Calculated properties

the gas-phase ligand exchange MoBr4 + SiH2Cl2 → MoHBr3 + SiHBrCl2 was studied in ωB97M-V//ωB97X-D3(BJ), where its Eckart κ(T) for the highest transition state at T = 100 °C equals 1, its Eckart κ(T) for the highest transition state at T = 200 °C equals 1, its Eckart κ(T) for the highest transition state at T = 300 °C equals 1 and its Eckart κ(T) for the highest transition state at T = 400 °C equals 1.

Within BEEF-vdW on rev-vdW-DF2 geometries, an ordered monolayer of the alkyne C14H26 (R-C≡CH → RCC* + ½ H2, R = dodecyl) on pristine Al(111) (4.15 × 10¹⁴ molecules/cm², 2 per cell) (remark: not checked against measurements) is found to have a Φ_bare of 4.27 eV.

Within spin-polarized r²SCAN+rVV10 on geometries relaxed without spin, a shorted FeCAP made of (001)-oriented Pca21 Hf0.5Zr0.5O2 and (111)-oriented, titanium-terminated TiN electrodes (8 cation planes thick, ordered alloy, rock-salt TiN strained to fit the film, single domain, polarization counted from cubic fluorite, with Al in place of all the outermost cations and 1/2 O removed for each outermost cation at its top interface, at the top electrode) (remark: the same calculation in r2SCAN+rVV10 missed its lab check; an interface reacted; includes any change in the interface's bonding) is found to have a Δφ_Bn on switching P from pointing toward the electrode to pointing away from it of 0.95 eV.

Within r²SCAN molecular dynamics, the recoil ejection of HfF from the surface of rearranged form of amorphous HfO2 with F, then modified (O replaced by 2 F: 3.3 per nm²) (one trajectory at 0 K in a 1.19 nm² cell, HfF recoiling as a unit along the outward normal with 15.9 eV, with 6 Hf-F bonds to the surface and Hf 1.82 Å under the highest atom, departing fragment: kicked atoms with clinging ligands, less any broken away) (remark: may be off, as the trajectory didn't conserve energy well; a learned potential made the glass) is found to have a kinetic energy of the departing fragment along the surface normal at t = 14.51 fs of 14.32 eV, a kinetic energy of the departing fragment along the surface normal at t = 26.91 fs of 11.49 eV, a kinetic energy of the departing fragment along the surface normal at t = 43.34 fs of 7.56 eV, a kinetic energy of the departing fragment along the surface normal at t = 65.4 fs of 4.61 eV, a kinetic energy of the departing fragment along the surface normal at t = 89.78 fs of 4.09 eV and a kinetic energy of the departing fragment along the surface normal at t = 115.8 fs of 3.39 eV.